First-principles data

crystal, space group, case, theory, average lateral strain [%]
Ru5Co4, "I4/mmm, no. 139", +1% strain applied along the [110] axis, DFT-r2SCAN, -0.299